Computed values

harmonic transition-state theory on optB88-vdW//rev-vdW-DF2 gives the reaction Rh(MeCp)(chd)* → Rh(chd)* + (MeCp)* on Rh(111) (chd: 1,3-cyclohexadiene) (remark: the same calculation in rev-vdW-DF2 missed its lab check on barriers; the path may rise further; only an estimate, as no saddle converged) a log₁₀ of the forward rate constant k_f (s⁻¹) at 200 °C of 8.5, a log₁₀ of the forward rate constant k_f (s⁻¹) at 300 °C of 9.1, a log₁₀ of the forward rate constant k_f (s⁻¹) at 400 °C of 9.6, a log10 of the site-normalized backward rate constant in s⁻¹ at unit coverages, 300 °C of -8.8 and a log10 of the reactive sticking probability at 300 °C of 0.0.

harmonic transition-state theory on rev-vdW-DF2 gives HCO* → CH* + O* on the Si-terminated tetragonal WSi2(112) surface (remark: this method missed its lab check on barriers) a log₁₀ of the forward rate constant k_f (s⁻¹) at 200 °C of 4.9, a log₁₀ of the forward rate constant k_f (s⁻¹) at 300 °C of 6.4 and a log₁₀ of the forward rate constant k_f (s⁻¹) at 400 °C of 7.4.

harmonic transition-state theory on RPBE//rev-vdW-DF2 gives CH2CH* + O* → CH2C* + OH* on Ru(10-11) a log₁₀(k_1/s⁻¹), forward step, per site with θ = 1 for each adsorbed reactant, T = 200 °C of 2.6, a log₁₀(k_1/s⁻¹), forward step, per site with θ = 1 for each adsorbed reactant, T = 300 °C of 4.5, a log₁₀(k_1/s⁻¹), forward step, per site with θ = 1 for each adsorbed reactant, T = 400 °C of 5.9 and a log10 of the site-normalized backward rate constant in s⁻¹ at unit coverages, 300 °C of 4.7.

harmonic transition-state theory on rev-vdW-DF2 gives the reaction SiCH3* → CH3* + Si* on Ni/Si-terminated NiSi(111) (remark: this method missed its lab check on barriers) a log₁₀ of the forward rate constant k_f (s⁻¹) at 200 °C of 0.0, a log₁₀ of the forward rate constant k_f (s⁻¹) at 300 °C of 2.1, a log₁₀ of the forward rate constant k_f (s⁻¹) at 400 °C of 3.6 and a log10 of the site-normalized backward rate constant in s⁻¹ at unit coverages, 300 °C of -0.3.